{"compound": "aluminum nitride (AlN)", "system": "Hf_Al–Zr_Al, spin-1/2 center with charge -1, near-Cs symmetry", "method": "r²SCAN on HSE06 geometries", "net spin on all the Al atoms [electrons]": 0.22, "net spin on all the Hf atoms [electrons]": 0.18, "net spin on all the N atoms [electrons]": 0.30, "net spin on all the Zr atoms [electrons]": 0.30}
{"compound": "α-Al2O3", "space_group": "R-3c", "system": "N on O's site next to Zr on Al's site, charge +1, spin 1/2, about C1 symmetry", "method": "r²SCAN on HSE06 geometries", "net spin on all the Al atoms [electrons]": 0.00, "net spin on all the N atoms [electrons]": 0.80, "net spin on all the O atoms [electrons]": 0.18, "net spin on all the Zr atoms [electrons]": 0.01}